DFT results

| Formula | Theory | Remark | Thermal conductivity at 300 K from Allen-Feldman theory [W/(m·K)] | Thermal diffusivity a (T = 300 K) [mm²/s] |
|---|---|---|---|---|
| amorphous Sn₀.₀₆Sb₀.₅₉Se₀.₃₅ | r2SCAN+rVV10 | a learned potential made the glass; this method failed its lab check; its conductivities tend to be low | 0.176 | 0.134 |
| amorphous Si₀.₅₂La₀.₂₅Mg₀.₂₃O₁.₆₄₅ | r2SCAN+rVV10 | a learned potential made the glass; this method failed its lab check; its conductivities tend to be low | 0.734 | 0.355 |
| amorphous Hf₀.₄Ta₀.₃₅Si₀.₂₅O₂.₁₇₅ | r2SCAN+rVV10 | a learned potential made the glass; this method failed its lab check; its conductivities tend to be low | 0.662 | 0.298 |
| amorphous Ta₀.₅₉Bi₀.₄₁O₂.₀₉ | r2SCAN+rVV10 | a learned potential made the glass; this method failed its lab check; its conductivities tend to be low | 0.594 | 0.274 |
| amorphous Al48Zr31La21 oxynitride with 13% N | r2SCAN+rVV10 | a learned potential made the glass; this method failed its lab check; its conductivities tend to be low | 0.910 | 0.392 |
| amorphous In₀.₆₂Al₀.₃₈O₁.₅ | r2SCAN+rVV10 | a learned potential made the glass; this method failed its lab check; its conductivities tend to be low | 0.786 | 0.322 |
| amorphous InGaSnZnOx (In:Ga:Sn:Zn = 40:26:23:11) | r2SCAN+rVV10 | a learned potential made the glass; this method failed its lab check; its conductivities tend to be low | 0.815 | 0.321 |
| amorphous Ta70Hf22Nb8 oxide | r2SCAN+rVV10 | a learned potential made the glass; this method failed its lab check; its conductivities tend to be low | 0.678 | 0.305 |
| amorphous Si₀.₈₂Mg₀.₁₈O₁.₈₂ | r2SCAN+rVV10 | a learned potential made the glass; this method failed its lab check; its conductivities tend to be low | 0.954 | 0.531 |
| amorphous Ge₀.₂₄As₀.₃₇Se₀.₃₉ | r2SCAN+rVV10 | a learned potential made the glass; this method failed its lab check; its conductivities tend to be low | 0.168 | 0.119 |
| amorphous Sn₀.₁₅Te₀.₇₈Se₀.₀₇ | r2SCAN+rVV10 | a learned potential made the glass; this method failed its lab check; its conductivities tend to be low | 0.144 | 0.125 |
| amorphous As₀.₀₅Te₀.₅₈Se₀.₃₇ | r2SCAN+rVV10 | a learned potential made the glass; this method failed its lab check; its conductivities tend to be low | 0.141 | 0.118 |
| amorphous AlSiYOxNy (Al:Si:Y = 52:30:18, O:N = 87:13) | r2SCAN+rVV10 | a learned potential made the glass; this method failed its lab check; its conductivities tend to be low | 1.03 | 0.468 |
| amorphous Si-C-H-N (20 at.% C, 8 at.% H and 8 at.% N, balance Si, 2.433 g/cm3) | r2SCAN+rVV10 | a learned potential made the glass; this method failed its lab check; its conductivities tend to be low | 0.778 | 0.423 |
| amorphous In₀.₈₈Ga₀.₀₆Si₀.₀₆O₁.₅₃ | r2SCAN+rVV10 | a learned potential made the glass; this method failed its lab check; its conductivities tend to be low | 0.762 | 0.312 |
| amorphous Si–C–N (31 at.% Si, 39 at.% C and 30 at.% N, 3.157 g/cm3) | r2SCAN+rVV10 | a learned potential made the glass; this method failed its lab check; its conductivities tend to be low | 1.49 | 0.683 |